Simulation summary

At the MS-B86bl level, the (100) surface of CaAg2Ga (Pnma) (11.6 Å film) (remark: doubtful: it includes the strain energy of another functional's geometry) shows a surface formation energy of 0.86 J m⁻².

According to DFT-PBEsol, the Li2KAs (11-20) surface (R-3m, #166) (film thickness 11.0 Å) has a surface formation energy of 0.68 J m⁻².

According to rev-vdW-DF2, the (001) surface of scheelite-type CaMoO4 (I41/a) (11.3 Å film) (remark: doubtful: it includes the strain energy of another functional's geometry) has a surface formation energy of 0.61 J m⁻².

According to PET-MAD-S 1.6 (machine-learned potential), the AgPdY2 (110) surface (P4/mmm, #123) (film thickness 5.0 Å) has a surface formation energy of 1.01 J m⁻².

According to r²SCAN+D3(BJ), the (101) surface of CaCl2 (P42/mnm) (6.9 Å film) has a surface formation energy of 0.41 J m⁻².

According to DFT-r2SCAN, the KBr3 (010) surface (P-1, #2) (film thickness 12.3 Å) has a surface formation energy of 0.08 J m⁻².

At the r²SCAN+rVV10 level, the (10-10) surface of Ba6PtNi (P-31c) (13.2 Å film) (remark: doubtful: it includes the strain energy of another functional's geometry) shows a surface formation energy of 0.48 J m⁻².

According to r²SCAN+SOC, the alpha-OsP4 (010) surface (film thickness 14.0 Å) (remark: doubtful: it includes the strain energy of another functional's geometry) has a surface formation energy of 1.63 J m⁻².

At the MACE-MPA-0 (machine-learned potential) level, the Ni3Pt (010) surface (C2/m, #12) (film thickness 7.8 Å) shows a surface formation energy of 2.31 J m⁻².

At the WC level, the Zn3Mg2Se4Te (11-20) surface (R3m, #160) (film thickness 6.2 Å) (remark: doubtful: it includes the strain energy of another functional's geometry) shows a surface formation energy of 0.46 J m⁻².

According to DFT-PBEsol, the Pd3La3Ge (010) surface (Imm2, #44) (film thickness 10.8 Å) has a surface formation energy of 1.14 J m⁻².

According to HISS, the ScLiSi2O6 pyroxene (001) surface (C2/c, #15) (film thickness 5.0 Å) (remark: doubtful: it includes the strain energy of another functional's geometry) has a surface formation energy of 1.53 J m⁻².